(NH4)6Rb3Mg7Ru2F27 (R-3) was studied in HSE06, where its net moment equals 0.00 μB per atom.